Computed values

With r2SCAN+rVV10, we obtain for tetragonal HfO2:Si,Ti (P42/nmc, 6.25% Si and 6.25% Ti relative to all cations) (zero external stress, random alloy modelled by one Hf28Si2Ti2O64 SQS) (remark: the tetragonal cell is distorted, and is tetragonal only on average) a mean Bader charge of Si of 3.32 e, a mean Bader charge of Hf of 2.74 e, a mean Bader charge of Ti of 2.37 e and a mean Bader charge of O of -1.38 e.